Computed values

According to DFT-r2SCAN, Bi3SbO2S4 (Cm) (at 1.5 GPa) has a lattice constant a of 10.90 Å, a lattice constant b of 4.005 Å, a lattice constant c of 10.59 Å, a density of 6.739 g/cm³, a mean distance to the nearest neighbour of 2.397 Å and a shortest distance from O to its first shell of neighbours of 2.168 Å.